Simulation summary

Calculations on monoclinic InGaO₃ (Cm) (+2% strain along [010], no Poisson relaxation) with SevenNet-0 (machine-learned potential) yield a strain energy Es of 3.393 meV atom⁻¹ and a σ (uniaxial, tension positive) of 4.199 GPa.

Calculations on LuAlO3 (R3m) (-3% biaxial strain in the (0001) plane) with PBE yield a strain energy Es of 17.59 meV atom⁻¹ and a mean biaxial stress (tension positive) of -8.370 GPa.

With PBEsol, we obtain for orthorhombic ordered In₀.₅Ga₀.₅As₀.₅Sb₀.₅ (Pmm2) (biaxial ε∥ = +1.6%, (100) plane) a strain energy Es of 4.802 meV atom⁻¹ and a mean biaxial stress (tension positive) of 1.713 GPa.

Calculations on Fe8Co7Ni (P4/mmm) (-3% biaxial strain in the (001) plane, other dimensions held) with PBE (remark: doubtful) yield a strain energy Es of 29.62 meV atom⁻¹.

Calculations on cubic Y₂O₃ (Ia3̄) (biaxial ε∥ = -1.5%, (001) plane) with PET-OMat-S+D3(BJ) (machine-learned potential) yield a strain energy Es of 4.620 meV atom⁻¹ and a mean biaxial stress (tension positive) of -3.376 GPa.

With PBE, we obtain for trigonal LaLuO₃ (P3m1) (+6.75% shear, axes [0001] and [11̄00]) a strain energy Es of 11.68 meV atom⁻¹ and a σ_shear of 3.563 GPa.

Calculations on wurtzite BP (biaxial ε∥ = -0.5%, (0001) plane) with PET-OMat-S (machine-learned potential) yield a strain energy Es of 0.811 meV atom⁻¹ and a mean biaxial stress (tension positive) of -2.223 GPa.

With rev-vdW-DF2, we obtain for trigonal ScGe₂SbTe₅ (P3m1) ((0001)-plane biaxial strain: -3%, cell clamped out of plane) a strain energy Es of 18.61 meV atom⁻¹ and a mean biaxial stress (tension positive) of -3.583 GPa.

With PET-MAD-S 1.6 (machine-learned potential), we obtain for monoclinic Na₅InSe₂S₂ (P2₁) (+1% strain along [001], no Poisson relaxation) a strain energy Es of 0.309 meV atom⁻¹ and a σ (uniaxial, tension positive) of 0.395 GPa.

With PBE, we obtain for Li3AlAs2Mo2O14 (P-1) (-1.2% uniaxial strain along [001]) a strain energy Es of 0.689 meV atom⁻¹ and a σ (uniaxial, tension positive) of -1.317 GPa.

Calculations on rhombohedral YAl₃O₆ (R3) (+1.6% uniaxial strain parallel to [0001]) with r2SCAN yield a strain energy Es of 2.111 meV atom⁻¹ and a σ (uniaxial, tension positive) of 4.750 GPa.

With MACE-MPA-0 (machine-learned potential), we obtain for hexagonal Ta₂Al₃C₄ (P6₃/mmc) (biaxial ε∥ = +1%, (112̄0) plane) a strain energy Es of 2.798 meV atom⁻¹ and a mean biaxial stress (tension positive) of 3.919 GPa.